Calculated properties

| crystal | system | theory | highest occupied level of the slab (before the step, relative to vacuum) [eV] | lowest unoccupied level of the slab (before the step, relative to vacuum) [eV] | highest occupied level of the slab (after the step, with any gaseous product gone, relative to vacuum) [eV] | lowest unoccupied level of the slab (after the step, with any gaseous product gone, relative to vacuum) [eV] |
|---|---|---|---|---|---|---|
| single-silanol-terminated (101) surface of α-cristobalite SiO$_2$ with a hydroxyl density of 4.9 nm⁻² | etch step (*NH)2(*O)SiF + HF(g) + NH3(g) → (*NH)2SiF2 + *OH + NH3(g) (HF breaking the Si-O back bond, with NH3 as the proton's relay; NH in place of two of the site's O neighbours), 1.63 nm² cell | r²SCAN+rVV10 | -7.33 | -1.48 | -7.15 | -1.35 |